DFT results

formula; system; theory; remark; result
amorphous 5:1:6 indium-gallium-zinc oxide; O vacancy holding two H (charge 0); r2SCAN; "not checked against measurements; a learned potential made the glass; with the core hole its sign may differ; some sites include a lasting rearrangement of the glass"; "initial-state O 1s core-level shift (CLS) in binding energy versus the same atoms in the pristine host, averaged first over O within a 4 Å radius of the defect and then over 6 defect sites -0.06 eV; initial-state O 1s ⟨EB(with defect) − EB(without defect)⟩ over the same O atoms within 4 Å of the defect (minimum of 6 sites) -0.21 eV; initial-state O 1s binding energy shift (averaged over O atoms within 4 Å of the defect, relative to the same atoms in the defect-free structure, maximum of 6 sites) 0.03 eV; 1σ spread of the initial-state O 1s core-level shift over 6 defect sites, each averaged over all O within 4 Å of the defect, referenced to the same atoms without the defect 0.09 eV"
initially bare Al(110), then modified (added Cl: 13.3 per nm²); recoil ejection of AlCl from the surface, kick along the outward normal to the group fragment of 1 Al and 1 Cl as a whole with ligands that it shared with its neighbours, which has 6 Al-Al and 1 Cl-Al bonds to the surface and whose Al lies 5.69 Å below the highest atom, 0.90 nm² cell at 0 K, one trajectory after a recoil of 6.039 eV, the departing fragment being the kicked atoms with any ligands that hung on them, less any that have broken away; r²SCAN molecular dynamics; may be off, as the trajectory didn't conserve energy well; "m_sph of the departing fragment at t = 1067.74 fs 0.00 μ_B; m_sph of the departing fragment at t = 1098.91 fs 0.00 μ_B; m_sph of the departing fragment at t = 1145.66 fs 0.00 μ_B"